{"compound": "low-density a-InGaZnO₄ (ρ = 4.75 g/cm³)", "system": "O atom (neighbours Zn at 1.90 Å (which has 3 O), In at 2.09 Å (6 O), Zn at 2.10 Å (4 O), In at 2.47 Å (5 O); 3.44 Å from the defect) at an O vacancy (charge +1; the missing O was bonded to 1 In and 3 Zn; nearest metals In at 2.1 Å, Zn at 2.1 Å, Zn at 2.4 Å, Zn at 3.0 Å and Zn at 3.1 Å)", "method": "LAK on r2SCAN geometries", "remark": "a learned potential made the glass; it may ionize in a larger cell; this form is never the stable one in HSE06", "l = 0 component of the spin population in the atom's PAW augmentation sphere [electrons]": 0.006, "p spin population ρ_p inside the atom's PAW sphere [electrons]": 0.040}
{"compound": "a-Si₃N₄ slab terminated by NH₂ (4.3 nm⁻²) and NH (4.3 nm⁻²)", "system": "reaction Ru(chd)(CO)3 → Ru(chd)(CO)2* + CO (Ru(chd)(CO)3 = tricarbonyl(1,3-cyclohexadiene)ruthenium) at a full inhibitor layer of acetic acid (bound by AcOH + NH2* → C2H3O2* + NH3; 4.3 per nm²), less one molecule per cell,, 1.16 nm² cell, gas at 10 Pa", "method": "transition-state theory on optB88-vdW//r2SCAN+rVV10", "remark": "not checked against measurements; an unconfirmed saddle; its edge-sharing tetrahedra may be unusually reactive; one patch of a glass that a learned potential made; the slab has a lower form; with estimated vibrations", "Arrhenius activation energy of the surface reaction starting from the adsorbed state at 250 °C [eV]": 1.57, "log10 of the forward rate constant from the adsorbed state (s⁻¹) at 250 °C": -1.3, "log10(k_rev/s⁻¹) at 250 °C": 8.2, "lg of the reactive collision probability at the surface at 250 °C": -11.1}